First-principles data

Calculations on the S_Ge defect in diamond-cubic Ge (Fd-3m) (charge state +2) with r2SCAN meta-GGA yield a sulfur–germanium distance for the 4 closest germanium neighbors of 2.54 angstrom and a k_stretch(S–Ge) for the 4 nearest Ge atoms of 1.1 eV/Å².